DFT results

Within PBEsol, NiCu3 in P-6m2 is found to have an atomic volume of 11.1 Å3/atom.
PtRu5 in R32 was studied in SevenNet-l3i5 (machine-learned potential), where its VRH shear modulus G equals 71.63 GPa, its E_Hill equals 198.4 GPa, its c11 equals 362.7 GPa, its c12 equals 236.6 GPa, its c13 equals 239.7 GPa and its c33 equals 437.9 GPa.